DFT results

double perovskite Sr₂CaTeO₆ by DFT-r2SCAN -> net magnetic moment 0.00 μB/atom
trigonal BaCoO₂ (No. 152) by r2SCAN+U -> net magnetic moment 0.00 μB/atom
KBaGdWO6 (F-43m) by r2SCAN+rVV10 -> net magnetic moment 0.70 μB/atom
hexagonal Rb₂AlNbO₅ (No. 187) by DFT-r2SCAN -> net magnetic moment 0.00 μB/atom
orthorhombic Cs₄Ti₃F₁₂ (No. 71) by r2SCAN+U (remark: the magnetic order is undecided) -> net magnetic moment 0.11 μB/atom
trigonal BiHg₃I₃ (No. 157) by r2SCAN+rVV10 -> net magnetic moment 0.00 μB/atom
monoclinic CrTi₂F₉ (No. 5) by r2SCAN+U+rVV10 -> net magnetic moment 0.08 μB/atom
tetragonal Cs₂Cu₂HfSe₄ (No. 132) by DFT-PBE -> net magnetic moment 0.00 μB/atom